According to r²SCAN+rVV10 on r²SCAN geometries, one impact of a neutral 25 eV Ar atom on initially clean Si(100)-p(2×2) buckled-dimer surface with F at a coverage of 13.5 × 10¹⁴ cm⁻² (incident along the normal, aimed at a point 0.1 Å from the highest Si atom, on a line that passes 1.30 Å from F 0.8 Å above the top and 1.50 Å from F 0.6 Å above the top, slab at 0 K) (remark: not checked against measurements; one trajectory, not a mean) has a post-impact energy of the relaxed slab and all species leaving it, kinetic energy excluded, with respect to the original slab and the isolated projectile of 2.34 eV.